Simulation summary

Q: What does r²SCAN+rVV10 give for RhBi$_{2}$S$_{4}$Cl in C2/m, no. 12?
A: The effective electron mass at 13° to the [101] direction is 0.26 mₑ, the m$_{e}$* along b is 0.46 mₑ and the effective electron mass at 3° to the [10−1] direction is 0.48 mₑ.

Q: What does DFT-r2SCAN give for Au$_{5}$Mg$_{4}$Ca in P4/mmm, no. 123?
A: The modulus of rigidity is 29.7 GPa, the modulus of elasticity is 79.6 GPa, the Poisson's ratio is 0.34, the ρ is 10 g/cm3, the modulus of hydrostatic compression is 82.7 GPa and the elastic anisotropy index Aᵁ is 1.8.

Q: What does r²SCAN+rVV10 give for LaCaPTe in R3m, no. 160?
A: The formation energy relative to the convex hull is 57 meV per atom, the cohesive energy (E$_{coh}$) is 4.94 eV per atom, the ρ is 4.71 g/cm3 and the formation energy per atom including spin-orbit coupling is -1.813 eV per atom.

Q: What does r²SCAN+U give for Cr$_{2}$Sc$_{2}$O$_{7}$ in C2/m, no. 12?
A: The second-order elastic constant C$_{46}$ is 14.2 GPa.

Task: estimate the r²SCAN+rVV10 result for C$_{6}$H$_{12}$CaO$_{12}$Zn in C2/c, no. 15.
Answer: second-order elastic constant C$_{44}$ 18.8 GPa, second-order elastic constant C$_{55}$ 10.7 GPa, second-order elastic constant C$_{66}$ 13.4 GPa, second-order elastic constant C$_{15}$ -3.0 GPa, second-order elastic constant C$_{25}$ 2.8 GPa and second-order elastic constant C$_{35}$ -2.9 GPa

Task: estimate the DFT-r2SCAN result for ZnCdSi$_{2}$P$_{4}$ in I-4, no. 82.
Answer: occupied P 3p band center relative to the valence band maximum -2.90 eV

Task: estimate the r²SCAN+rVV10 result for IrPt$_{3}$S$_{8}$ in R-3m, no. 166.
Answer: (ρλ)_max (worst transport axis) 54.1 ×10⁻¹⁶ Ω m²

Task: estimate the r²SCAN+rVV10 result for U$_{2}$AgRb$_{2}$S$_{6}$ in C2/m, no. 12.
Answer: N$_{V}$ (300 K) 4.5e+19 cm^-3, separation of the two highest valence bands in the VBM spin channel 0.61 eV and absolute VBM↑–VBM↓ separation 1.08 eV

Task: estimate the DFT-r2SCAN result for Sn$_{3}$GaNb$_{12}$ in Pmmm, no. 47.
Answer: Nb 4d orbital occupancy per atom 4.3, mean energy of the filled niobium 4d states measured from the Fermi level -1.80 eV, Ga 4s orbital occupancy per atom 1.0, mean energy of the filled gallium 4s states measured from the Fermi level -6.97 eV, Ga 4p orbital occupancy per atom 2.3 and mean energy of the filled gallium 4p states measured from the Fermi level -2.55 eV

Q: What does r²SCAN+rVV10 give for YTl$_{2}$KCl$_{6}$ in P2$_{1}$/c, no. 14?
A: The cell volume per atom is 30.3 Å3/atom.

Task: estimate the r²SCAN with spin–orbit coupling result for P$_{4}$O$_{7}$Se in P-1, no. 2.
Answer: SOC-induced valence-band spin splitting 0.00 meV, spin-splitting coefficient α$_{VB}$ 0.00 eV Å, spin splitting of the conduction band 0.00 meV and spin-splitting strength α in the conduction band 0.00 eV Å

Task: estimate the r²SCAN+rVV10 result for Tl2SeO3 in C2/m.
Answer: average QTAIM charge of Tl 0.75 e, average QTAIM charge of Se 1.97 e and average QTAIM charge of O -1.15 e

Task: estimate the DFT-HSE06 result for ordered Mg$_{0.8}$Cd$_{0.2}$S in I-4m2, no. 119.
Answer: theoretical energy gap 3.74 eV

Task: estimate the r²SCAN+rVV10 result for HfPu$_{2}$Tl$_{3}$Se$_{6}$ in C2/m, no. 12.
Answer: Hf 5d orbital occupancy per atom 2.6, Se 4p orbital occupancy per atom 4.5 and mean energy of the filled selenium 4p states measured from the Fermi level -3.79 eV

Task: estimate the r²SCAN+rVV10 result for lanthanum sesquisulfide in C2/m, no. 12.
Answer: La–S nearest-neighbor distance 2.85 Å

Q: What does r²SCAN+rVV10 give for PaTl$_{2}$CsI$_{8}$ in P2/m, no. 10?
A: The mean atoms-in-molecules (AIM) basin volume for Cs is 42.3 Å3, the mean atoms-in-molecules (AIM) basin volume for Tl is 34.6 Å3, the mean atoms-in-molecules (AIM) basin volume for Pa is 20.9 Å3 and the mean atoms-in-molecules (AIM) basin volume for I is 51.6 Å3.

Task: estimate the DFT-r2SCAN result for Na2Li2OsO6 in P-31m.
Answer: formation energy relative to the convex hull 11 meV per atom, cohesive energy (E$_{coh}$) 4.38 eV per atom, ρ 4.93 g/cm3 and formation energy per atom including spin-orbit coupling -1.611 eV per atom

Task: estimate the DFT-r2SCAN result for Sc10Ga3As3 in P-62m.
Answer: Sc–As nearest-neighbor distance 2.72 Å and Sc–Ga nearest-neighbor distance 2.73 Å

Q: What does r²SCAN+rVV10 give for Rb2EuCl4 in I4/mmm?
A: The Rb 4p orbital occupancy per atom is 6.0, the occupied Rb 4p band center relative to the valence band maximum is -13.28 eV, the Eu 5d orbital occupancy per atom is 1.0, the occupied Eu 5d band center relative to the valence band maximum is -5.92 eV, the Eu 4f orbital occupancy per atom is 7.0 and the occupied Eu 4f band center relative to the valence band maximum is -0.11 eV.

Q: What does DFT-r2SCAN give for Ac$_{4}$O$_{8}$PCl in Pmn2$_{1}$, no. 31?
A: The theoretical direct band gap is 4.68 eV and the theoretical band gap with SOC is 4.55 eV.

Q: What does DFT-r2SCAN give for Hg$_{2}$TlCsF$_{8}$ in P2/m, no. 10?
A: The Hg–F nearest-neighbor distance is 2.02 Å, the Tl–F nearest-neighbor distance is 2.11 Å and the Cs–F nearest-neighbor distance is 2.89 Å.

Q: What does DFT-r2SCAN give for NpAg$_{2}$LiS$_{4}$ in P2/m, no. 10?
A: The electronic density of states at the Fermi level N(E$_{F}$) is 0.059 per eV per atom.

Q: What does DFT-r2SCAN give for IrPTe in P2$_{1}$3, no. 198?
A: The heat of formation is -0.58 eV per atom.

Q: What does DFT-HSE06 give for C$_{16}$H$_{16}$ClNO$_{3}$ in P2$_{1}$, no. 4?
A: The theoretical direct band gap is 3.36 eV and the theoretical band gap with SOC is 3.35 eV.